compound; symmetry; theory; remark; net magnetic moment μ [μB per atom]
monoclinic AgSbTe; C2/m, No. 12; HSE06; -; 0.00
monoclinic InS6Sc3; C2/c, No. 15; r2SCAN+rVV10; -; 0.00
rhombohedral Cu4NaSb2; R-3m, No. 166; r2SCAN+rVV10; -; 0.00
PrCuZn; Pnma; r2SCAN; 4f moments left out; 0.00
hexagonal Au6K4S5; P-62c, No. 190; r2SCAN+rVV10; -; 0.00
rhombohedral O12ReSc6; R-3, No. 148; r2SCANh; the magnetic order is undecided; 0.00
hexagonal Bi5HfLa3; P63/mcm, No. 193; r2SCAN+rVV10; -; 0.00
TaNiGe; Pnma; r2SCAN+rVV10; -; 0.00
tetragonal Ag4O4Si; P42/n, No. 86; PBEsol; -; 0.00
orthorhombic HfPd5; Cmmm, No. 65; r2SCAN; -; 0.00
AgAuSe2; P21/c; r2SCAN; -; 0.00
triclinic Cu3Mo2O9; P-1, No. 2; r2SCAN+U; -; 0.00
tetragonal O2Sc2Sr; I4/mmm, No. 139; PBEsol; -; 0.00
cubic Al3Zn; Pm-3m, No. 221; r2SCAN; -; 0.00
trigonal NaS3Sc2; P-3m1, No. 164; r2SCAN; -; 0.00
Hf2CuGe4; Cmcm; r2SCAN+rVV10; -; 0.00
orthorhombic BaCu3Ga2; Cmmm, No. 65; r2SCAN; -; 0.00
Sc6Sb5S; C2/m; r2SCAN; -; 0.00
orthorhombic BrHfS; Pmmn, No. 59; rev-vdW-DF2; -; 0.00
perovskite CaO3Ti; Pnma, No. 62; HSE06; -; 0.00
W7Mo; R-3m; r2SCAN; -; 0.00
orthorhombic Al6Pd5; Immm, No. 71; r2SCAN; -; 0.00
tetragonal AlNi7; I4/mmm, No. 139; PBEsol; -; 0.32
tetragonal As4CaCdGe2; I-4, No. 82; r2SCAN+rVV10; -; 0.00